Computed values

According to DFT-r2SCAN, an In atom (with a share of the trapped electrons; neighbours O at 2.13, 2.29 and 2.50 Å; nearest metal Zn at 3.02 Å; 3.78 Å from the defect) at interstitial H (charge -1; as a hydroxyl; nearest metals Zn at 2.5 Å, In at 2.7 Å, In at 2.9 Å, Zn at 3.0 Å and In at 3.4 Å) in amorphous InGaZnO4 of low density (5.24 g/cm³) (remark: a learned potential made the glass; the structure isn't a minimum in HSE06; it may ionize in a larger cell; metals trap two of the electrons, and in HSE06 such forms are almost never as stable as charge +1) has an increase in s-electron count within the atomic sphere relative to the same atom without the defect of 0.27.